With r2SCAN, we obtain for a dilute S solute in SrPtIn in Pnma (remark: it replaces Pt) an enthalpy of dissolution per solute atom at saturation of 2.01 eV and a ΔV of 7.5 Å³ per solute atom.
With r2SCAN, we obtain for an isolated Mn solute atom in L12 TiPt3 in Pm-3m (remark: it replaces Ti) an enthalpy of dissolution per solute atom at saturation of -0.44 eV, a ΔV of -0.5 Å³ per solute atom and a magnetic moment m of the solute of 4.3 Bohr magnetons.
With r2SCAN, we obtain for a dilute P solute in C40 TaSi2 in P6222 (remark: it replaces Si) an enthalpy of dissolution per solute atom at saturation of 0.70 eV and a ΔV of -1.1 Å³ per solute atom.
With r2SCAN+rVV10, we obtain for an isolated Sr solute atom in chalcopyrite CdSnAs2 in I-42d (remark: it replaces Cd) an enthalpy of dissolution per solute atom at saturation of 1.49 eV and a ΔV of 22.2 Å³ per solute atom.
With r2SCAN, we obtain for an isolated P solute atom in ordered TiGe1.5Si0.5 in Pmma (remark: it replaces Si) an enthalpy of dissolution per solute atom at saturation of 1.07 eV and a ΔV of 0.6 Å³ per solute atom.
Calculations on an isolated V solute atom in MnGa4 in Im-3m with r2SCAN (remark: it replaces Mn) yield an enthalpy of dissolution per solute atom at saturation of 0.12 eV and a ΔV of 5.5 Å³ per solute atom.
Calculations on an isolated Ta solute atom in YPd2Ge2 in I4/mmm with r2SCAN (remark: it replaces Pd) yield an enthalpy of dissolution per solute atom at saturation of 0.98 eV and a ΔV of 5.2 Å³ per solute atom.
Calculations on a dilute Bi solute in TiVN2 in P4/mmm with r2SCAN (remark: it replaces V) yield an enthalpy of dissolution per solute atom at saturation of 6.60 eV and a ΔV of 15.1 Å³ per solute atom.
Calculations on an isolated Mn solute atom in YMgAg in P-62m with r2SCAN (remark: it replaces Ag) yield an enthalpy of dissolution per solute atom at saturation of 0.38 eV, a ΔV of 0.9 Å³ per solute atom and a magnetic moment m of the solute of 4.1 Bohr magnetons.
With r2SCAN, we obtain for an isolated As solute atom in Ni2P in P-62m (remark: it replaces P) an enthalpy of dissolution per solute atom at saturation of 0.35 eV and a ΔV of 4.2 Å³ per solute atom.
Calculations on an isolated As solute atom in W5Si3 in I4/mcm with r2SCAN (remark: it replaces Si) yield an enthalpy of dissolution per solute atom at saturation of 1.25 eV and a ΔV of 1.9 Å³ per solute atom.
Calculations on an isolated Ag solute atom in Hf3Al3C5 in P63/mmc with r2SCAN (remark: it replaces Al) yield an enthalpy of dissolution per solute atom at saturation of 2.73 eV and a ΔV of 6.3 Å³ per solute atom.
With r2SCAN, we obtain for an isolated Si solute atom in Nb3B4 in Immm (remark: it replaces B) an enthalpy of dissolution per solute atom at saturation of 1.35 eV and a ΔV of 8.0 Å³ per solute atom.
Calculations on an isolated S solute atom in inverse Heusler Fe2CoGe with r2SCAN (remark: it replaces Ge) yield an enthalpy of dissolution per solute atom at saturation of 2.02 eV and a ΔV of -2.3 Å³ per solute atom.
Calculations on an isolated Nb solute atom in BaIrP in P213 with r2SCAN (remark: it replaces P) yield an enthalpy of dissolution per solute atom at saturation of 2.72 eV, a ΔV of 15.2 Å³ per solute atom and a magnetic moment m of the solute of 0.4 Bohr magnetons.
Calculations on a dilute Ir solute in SrNi4Sn2 in I4/mcm with r2SCAN (remark: it replaces Ni) yield an enthalpy of dissolution per solute atom at saturation of 0.33 eV and a ΔV of 5.1 Å³ per solute atom.